Computed values

Au₂AlGaS₄ (I222, orthorhombic) by rev-vdW-DF2 => cell volume per atom 21.6 Å3/atom
Ag₄Zn₂SnSiO₈ (P1, triclinic), (100) in-plane biaxial strain of -2.4% by DFT (r2SCAN) => cell volume per atom 13.7 Å3/atom
NpFe₂Si₂ (I4/mmm, tetragonal), (001) in-plane biaxial strain of +1.5% by LDA (VWN) => calculated E_g 0.00 eV
Au₄In₃Sb (Fmmm, orthorhombic) by v2-sregTM => calculated E_g 0.00 eV